Simulation summary

According to DFT (r2SCAN), NiAlGe in F$\bar{4}$3m has a density of states within about 0.2 eV of the Fermi level of 0.330 states/eV per atom, a mean Fermi velocity of 9.203 10⁵ m/s, a Drude plasma energy (mean over directions) of 7.299 eV and a resistivity times mean free path, ρλ (mean over directions) of 8.954 10⁻¹⁶ Ω m².
At the PET-OMat-S (machine-learned potential) level, CsRb$_{2}$MgCl$_{5}$ in Immm shows a bulk modulus of 17 GPa.
According to r2SCAN+D3(BJ), Al$_{2}$SnSe in I$\bar{4}$2d has a static permittivity of 13.8.
At the r2SCAN+D3(BJ) level, ordered InI$_{0.5}$Br$_{0.5}$ in P$\bar{1}$ (remark: doubtful: it relaxed to a cell whose proportions differ from the given one's by over 8%) shows a bulk modulus of 14 GPa.
At the DFT (r2SCAN) level, HfGe$_{3}$O$_{8}$ in P2/m shows a mean distance from the Ge site to its 6 nearest neighbours of 1.907 Å.
According to HSE06+D3(BJ), Mo$_{2}$ReSSe$_{5}$ in Cm (-0.8% biaxial strain in the (001) plane) has a density of states within about 0.2 eV of the Fermi level of 0.298 states/eV per atom, an energy relative to the unstrained cell of 1.464 meV/atom and a mean in-plane stress, positive in tension of -1.676 GPa.
At the DFT (r2SCAN) level, Cd$_{6}$Se$_{5}$Te in P3m1 shows a volume of 29.9 Å³/atom.
At the hybrid DFT (HSE06) level, GaAl$_{3}$P$_{3}$Sb in Amm2 shows a highest zone-centre vibration of the computed cell of 436.5 cm⁻¹.
At the SCAN level, InAl3NSb3 in R3m shows a density of states within about 0.2 eV of the Fermi level of 0.306 states/eV per atom.
At the DFT (r2SCAN) level, Zn$_{3}$S$_{2}$Se in Cmc2$_{1}$ shows a lowest optical phonon at the zone centre (negative if imaginary) of 64.76 cm⁻¹.
According to DFT (LDA), LaAuSn in P6$_{3}$mc (-2% biaxial strain in the (0001) plane) (remark: doubtful: the average over energy may be far from the value at the Fermi level itself, and can even change the other way) has a density of states within about 0.2 eV of the Fermi level of 0.457 states/eV per atom.
According to DFT (r2SCAN), Hf4O in Pm-3m has a volume of 18.1 Å³/atom.
According to HISS, ZrTiNi4Si4 in Cmmm has a density of states within about 0.4 eV of the Fermi level of 0.388 states/eV per atom, a highest zone-centre vibration of the computed cell of 528.2 cm⁻¹ and an energy of mixing from ZrNi2Si2 and TiNi2Si2 in the I4/mmm structure of 13.81 meV/atom.
According to hybrid DFT (HSE06), AgNi$_{3}$Al$_{4}$ in Cmmm has a calculated band gap of 0.00 eV.
At the HISS level, HgMn$_{3}$S$_{2}$Te$_{2}$ in Cm shows a calculated band gap of 1.34 eV.
According to hybrid DFT (HSE06), ScAgF$_{4}$ in P4/mmm has a calculated band gap of 4.68 eV.
According to DFT (r2SCAN), YHfGa$_{6}$ in P4/mmm has a density of 7.965 g/cm³, a mean distance to the nearest neighbour of 2.897 Å, a lattice constant a of 4.151 Å, a lattice constant c of 8.298 Å and a mean distance from the Y site to its 12 nearest neighbours of 2.969 Å.
According to DFT (r2SCAN), Ba2AgCuTe2F2 in P-4m2 (at 1 GPa) has a volume of 23.6 Å³/atom.
At the DFT (PBEsol) level, Ba$_{2}$SbAsO$_{6}$ in Fm$\bar{3}$m (remark: doubtful: the cell and its end members may not have kept one structure) shows an energy of mixing from BaSbO3 and BaAsO3 in the R-3 structure of 4.641 meV/atom.
According to hybrid DFT (HSE06), In$_{3}$GaAlN$_{5}$ in R3m (+3% biaxial strain in the (10-10) plane) has a volume of 14.1 Å³/atom.
According to DD-r2SCANH, Mg$_{4}$TaNbN$_{6}$ in Cm has a calculated band gap of 4.57 eV.
According to hybrid DFT (HSE06), Cd5 S1 Se1 Te3 in R3m (uniaxial strain ε = +0.8% along [0001]) has a calculated smallest direct gap of 0.949 eV, an energy relative to the unstrained cell of 0.370 meV/atom and a uniaxial stress, positive in tension of 0.467 GPa.
According to PBE0-1/3, GaAl$_{2}$As$_{3}$ in P3m1 (+2% biaxial strain in the (10-10) plane) has a calculated band gap of 2.96 eV.
At the DFT (PBEsol) level, SrAlSi in I4$_{1}$md (on the lattice of SrGaSi) shows a resistivity from phonons at 300 K (in the basal plane) of 67.44 μΩ cm, a resistivity from phonons at 300 K (along c) of 73.17 μΩ cm, an electron-phonon coupling constant λ of 0.857 and an electrons' mean free path at 300 K of 3.032 nm.
According to hybrid DFT (HSE06), ordered Sr$_{0.5}$Ca$_{0.5}$O in Pnma has a calculated band gap of 4.58 eV.
At the DFT (r2SCAN) level, InGa$_{2}$B$_{2}$P$_{5}$ in R3m shows an energy of formation of -0.14 eV/atom.
According to hybrid DFT (HSE06), WVS2Se2 in No. 8 (constrained to the MoWS2Se2 lattice) has a calculated band gap of 0.00 eV.
At the HSEsol level, CsRbPdS$_{2}$ in Imm2 shows a calculated band gap of 2.20 eV.
According to DFT (PBEsol), BaMn2Bi2 in P-3m1 (remark: not the ground state) has a lowest optical phonon at the zone centre (negative if imaginary) of 39.22 cm⁻¹.
According to hybrid DFT (HSE06), Cs2AgAuTiS4 in C222 (at 1.5 GPa) has a calculated band gap of 2.11 eV.
At the r2SCAN+rVV10 level, K3RbCl4F4 in Amm2 shows a volume of 22.0 Å³/atom.
According to DFT (r2SCAN), Ta$_{3}$Zr$_{3}$CN$_{2}$ in P3m1 has an energy of formation of -1.00 eV/atom.